Within PBEsol, wz-ZnO:Li,B with 8.33% Li and 8.33% B as percentages of all cation sites (stress-free, one quasi-random Zn40Li4B4O48 cell) (remark: the same calculation in r2SCAN+rVV10 missed its lab check) is found to have an ε_∞ perpendicular to c of 4.54 and an optical dielectric constant along the c-axis of 4.64.
polar orthorhombic (Pca21) ZrO2 with Y on 6.25% of the cation sites and compensating vacancies on 1.56% of the O sites ((001) film at +1% biaxial strain, one quasi-random Zr30Y2O63 cell, single domain, axis 1 the long one and 3 along the polarization as counted from fluorite) was studied in r2SCAN (remark: not checked against measurements), where its elastic constant C44 equals 77 GPa, its elastic constant C55 equals 63 GPa and its elastic constant C66 equals 96 GPa.
Within optB88-vdW//r2SCAN+rVV10, the reaction O-H* + HfCl4 → O-HfCl3* + HCl on amorphous InGaZnO4 with 6.9×10¹⁴ OH/cm² (1.16 nm² cell) (remark: r2SCAN+rVV10 missed its lab check on barriers; includes a rearrangement of the surface; one patch of a glass that a learned potential made; the adsorbed molecule has a nearly broken bond; the slab has a lower form) is found to have a transition-state energy relative to the adsorbed state of 1.42 eV.
Within ωB97M-V//ωB97X-D3(BJ), the gas-phase dissociative electron attachment e⁻ + AlMe(NHtBu) → Al(NHtBu) + CH3⁻ (remark: not checked against measurements) is found to have a reaction threshold energy from thermochemistry at 0 K of 1.49 eV.
The Mn_Al-N_i pair in cubic Al (Fm-3m, cubic) (108-site supercell, 3.43 Å apart, sharing 2 host neighbours, N beside 4 Al) was studied in r2SCAN (remark: not checked against measurements; may not be converged with the k-mesh), where its binding energy E_b (positive values indicate an attractive interaction) equals -0.077 eV.
the gas-phase dissociative electron attachment e⁻ + ZrF4(NH3) → ZrF3(NH3) + F⁻ was studied in ωB97M-V//ωB97X-D3(BJ) (remark: not checked against measurements), where its reaction threshold energy from thermochemistry at 0 K equals 3.44 eV.
one Pd atom on free-standing pristine graphene (where it lands) was studied in r2SCAN+rVV10 (remark: this method missed its lab check), where its magnitude of z relative to the sheet midplane equals 2.10 Å.
Within RPBE ΔSCF on r2SCAN+rVV10 geometries, a surface Si atom (bonded to 4 Ni and Si, and to C of the adsorbate; 0.2 Å above the adsorbate-free surface's top heavy atom) beside reacted AlHMe2 (split into CH4Al (on Ni and Si) and CH3 (on Si)) on clean (010) face of orthorhombic NiSi (Pnma, shortest axis b) (coverage 0.89 per nm²) (remark: its lab check passed, but had no case like this; the thin slab distorts; the surface is metastable, as it has a lower form; other products may be lower) is found to have a Si 2p3/2 core-electron binding energy (CEBE) from E_F on a scale anchored to one measured line of 99.51 eV and a Si 2p3/2 binding energy shift relative to the substrate peak of -0.17 eV.
Within rev-vdW-DF2, an ordered monolayer of the phosphonic acid C4H11O3P (R-PO(OH)2 → RPO3* + H2, R = butyl) on bare (100)-oriented copper surface (5.26 molecules per nm², 2 per cell) (remark: this kind of calculation missed its lab check; such tilts were far too large) is found to have an average chain tilt angle with respect to the surface normal of 36 degrees.
Within PBEsol Born charges, the cell's unreacted Si-H bonds (7, held in place) around the step SiH2Cl2(g) → SiH2Cl* + Cl* (at two bonded surface atoms (bare Ge and bare Ge)) on H/Si(110) (H-capped everywhere but the reacting site) (1.3 nm² cell) (remark: not checked against measurements; rough, from few k-points) is found to have a sum of the infrared intensities of their stretching vibrations before the step, for light polarized along the surface normal of 49 km/mol.
Within PBEsol, hexagonal CaPd2Al3 (P6/mmm, hexagonal) (r2SCAN structure) is found to have a ballistic-limit conductance per cross-sectional area, current crossing the (0001) plane of 0.496 ×10¹⁵ S/m², a ballistic-limit conductance per cross-sectional area, current crossing the (10-10) plane of 0.368 ×10¹⁵ S/m², a ballistic-limit conductance per cross-sectional area, current crossing the (11-20) plane of 0.362 ×10¹⁵ S/m² and a ballistic-limit conductance per cross-sectional area, current crossing the (10-11) plane of 0.501 ×10¹⁵ S/m².
one I atom replacing one Al atom 1.1 Å under the Al-terminated (110) face of Al3Ta (I relaxes off the site) was studied in rev-vdW-DF2 (remark: metastable, as the impurity lies lower away from the site), where its height of I relative to the top atomic plane of the clean surface equals 0.51 Å, its off-centre displacement of the iodine atom equals 1.56 Å, its I–Al NN distance equals 2.84 Å, its I–Ta NN distance equals 3.11 Å, its AIM atomic charge q_I equals -0.83 e and its largest shift in a host atom's position equals 0.27 Å.